Calculated properties

Q: What does r2SCAN+rVV10 give for a free-standing (-101) film of 8 cation layers cut from monoclinic (P21/c) ZrO2 (with 1 HF taken up on each face per 35 Å² cell) (remark: not checked against measurements; sensitive to the arrangement of H)?
A: The unsigned vacuum potential jump ΔV_vac between opposite faces is 0.00 eV and the shift in bulk-based ionization potential from the bare-slab value (averaged over both surfaces) is 0.95 eV.